Computed values

* dangling bond on an In atom bonded to two As and one O, close to the interface of In-terminated InAs(001) with Al2O3, 0.7 Å into the InAs from interface 2, the lower cation-terminated (001) face of InAs against Al2O3, total charge +1, reaction: In-H → bare In + H in a nearby bond: HISS (remark: one path at one site in one model; the atom ends bonded to another, not bare; may include a change elsewhere in the stack; not checked against measurements) reverse barrier 1.06 eV
* clean Rh(111) slab, etch step CCl4(g) → CCl3 (on 2 Rh) + Cl (on 3 Rh), where the CCl3 is held only through its Cl, with no bond from its C to the surface (CCl4 breaking its C-Cl bond), 0.99 nm² cell: RPBE//r2SCAN+rVV10 (remark: not checked against measurements; a far lower form of the product probably exists; its electronic state is in doubt; r2SCAN+rVV10's magnetism here may be an artefact) reverse barrier 0.37 eV
* a regular Si-O bond near the interface of amorphous SiO2 on β-Ga2O3(-201), 1.7 Å into the amorphous SiO2 from interface 1, total charge 0, reaction: Si-O + HF → Si-F + H-O: RPBE (remark: one path at one site in one model; the bonds that change differ from those named; an end point may not be fully relaxed; the top is that of the reactants' approach, before the bond breaks; not checked against measurements) reverse barrier 1.63 eV
* SiC (4H polytype, (0001) surface, each top Si singly H-terminated), etch step (*C)SiF3 + HF(g) → *CH + SiF4(g) (HF breaking the last Si-C back bond; once the site has reacted with 2 HF), 0.98 nm² cell: r2SCAN+rVV10 (remark: this method missed its lab check on barriers; a higher saddle may lie on the way; may include the relief of strain in an etched pit; on the hexagonally stacked one of this polytype's two terraces; other bonds change too; the saddle covers only a later part of the step; the saddle covers only part of the step) reverse barrier (from the adsorbed products) 4.61 eV
* ordinary near-interface As–As bond in Al2O3/GaAs(001) (As-terminated substrate), 1.0 Å into the GaAs from interface 1, the upper As-terminated (001) face of GaAs against Al2O3, total charge 0, reaction: As-As + NH3 → As-NH2 + H-As: HISS (remark: one path at one site in one model; the products have a lower arrangement; not checked against measurements) reverse barrier 0.11 eV, reaction energy (final less initial state) 2.22 eV
* O vacancy near the interface of monoclinic HfO2(001) on amorphous SiO2, 5.9 Å into the monoclinic HfO2 from interface 2, total charge +1, reaction: H in the O vacancy → the vacancy + H on a nearby anion: DFT (r2SCAN) (remark: one path at one site in one model; the end is hardly a minimum; the products have a lower arrangement; not checked against measurements) reverse barrier 0.01 eV, reaction energy (final less initial state) 3.34 eV
* unsaturated bond on a Si atom bonded to three other Si atoms, close to the interface of HfSiO4 on Si(001), 0.5 Å into the Si from interface 2, the lower (001) face of Si against HfSiO4, total charge 0, reaction: Si• + H2O → Si-OH + H: LC-ωPBE (remark: one path at one site in one model; the released atom ends up bonded, not free; an end point may not be fully relaxed; more than one step, with one saddle converged; not checked against measurements) reverse barrier 1.23 eV
* threefold-coordinated Ge atom bonded to three Si atoms near the interface of strain-relaxed Si0.75Ge0.25(001) with SiO2, 0.5 Å into the Si0.75Ge0.25 from interface 2, total charge 0, reaction: Ge• + HF → Ge-F + H: RPBE (remark: one path at one site in one model; the released atom ends up bonded, not free; the products have a lower arrangement; not checked against measurements) reverse barrier 1.13 eV, reaction energy (final less initial state) 0.05 eV
* V_O near the a-Y2O3/a-SiO2 interface, 1.3 Å into the amorphous Y2O3 from interface 1, total charge 0, reaction: among the atoms of the O vacancy + H2, a step that breaks Y-O, Y-H, Y-O and Y-H and forms Y-H, Y-O, Y-H and Y-H: r2SCAN+rVV10 (remark: one path at one site in one model; a more direct path may be much lower; an end point may not be fully relaxed; more than one step, with one saddle converged; the path dips below its end; not checked against measurements) reverse barrier 1.29 eV
* O vacancy near the SiO2/Si(001) interface (model 3), 2.0 Å into the amorphous SiO2 from interface 1, total charge +1, reaction: among the atoms of Si-H-Si, a step that breaks Si-H and forms Si-Si and O-H: DFT (r2SCAN) (remark: one path at one site in one model; a more direct path may be much lower; the products have a lower arrangement; not checked against measurements) reverse barrier 1.66 eV
* Si(100)-(2×1), with one H on each dimer atom, etch step H2O2(g) → H2O (near the surface, with no covalent bond to it) + O (on the site's neighbour Si and a further Si), with the surface's Si-Si parted (the first reaction of H2O2 near the Si-Si back bond of (*Si)2(*SiH)SiH; biaxially strained by -2%), 1.14 nm² cell: r2SCAN+rVV10 (remark: this method missed its lab check on barriers; a structure isn't fully relaxed; another bond may react more easily) reverse barrier 2.90 eV
* clean monoclinic ZrO2(-111) surface, etch step *ZrF + HF(g) → *ZrF-F + H (on 1 O), where F is shared with Zr (HF splitting its H-F bond; once the site has reacted with 1 HF), 1.33 nm² cell: ωB97M-V//r2SCAN+rVV10 (remark: not checked against measurements; a higher saddle may lie on the way; the saddle covers only a later part of the step; the saddle covers only part of the step) reverse barrier 0.06 eV
* an N dangling bond (backed by three Ga) near the interface of Al2SiO5 on GaN(0001), 1.1 Å into the GaN from interface 2, the N face, (000-1), of GaN against Al2SiO5, total charge +1, reaction: among the atoms of N-H + H on an anion, a step that breaks N-H and O-H and forms N-H and O-H: hybrid DFT (HSE06) (remark: one path at one site in one model; a more direct path may be much lower; more than one step, with one saddle converged; not checked against measurements) reverse barrier 1.79 eV
* α-cristobalite SiO2(101) with 4.9 single silanols per nm², reaction O-Hf(MeCp)2(OMe)* + NH3 → O-Hf(MeCp)2(NH2)* + MeOH (co-reactant's ligand exchange; following O-H* + Hf(MeCp)2Me(OMe) → O-Hf(MeCp)2(OMe)* + CH4; the grafted Hf is bonded to one O of the surface), 1.63 nm² cell: RPBE//r2SCAN+rVV10 (remark: r2SCAN+rVV10 missed its lab check on barriers; a higher saddle may lie on the way; a lower path may exist) reverse barrier (largest rise from a minimum to a saddle) 1.19 eV
* SiO2/Si0.5Ge0.5(001) interface with the Si0.5Ge0.5 strained to Si, Si dangling bond (backed by two Si and one Ge, a model of the Pb1 centre) near the interface, 1.0 Å into the Si0.5Ge0.5 from interface 1, total charge 0, reaction: Si• + H2O → Si-OH + H: LC-ωPBE (remark: one path at one site in one model; the bonds that change differ from those named; the released atom ends up bonded, not free; an end point may not be fully relaxed; the products have a lower arrangement; the end differs between HSE06 and r2SCAN; not checked against measurements) reverse barrier 1.35 eV, reaction energy (final less initial state) 0.48 eV
* chlorinated m-HfO2(-111) with 9.2 Cl/nm², ligand transfer Cl* + HCOOH → HCOO* + HCl, which hands HCOO to a top Hf atom (originally bonded to 4 O and 3 Cl), 1.31 nm² cell: ωB97M-V//r2SCAN+rVV10 (remark: r2SCAN+rVV10 missed its lab check on barriers; a far lower form of the product probably exists; a lower path may exist; includes the strain of a crowded layer) reverse barrier (from the adsorbed products) 0.28 eV